Computed values

Cd4Mg3ZnSe3Te5 (space group Pm) by PW91 (remark: doubtful: it includes the strain energy of another functional's geometry) → enthalpy of mixing ΔH_mix from the Pm end members Cd4Zn4Se3Te5 and Cd4Mg4Se3Te5 8.219 meV per atom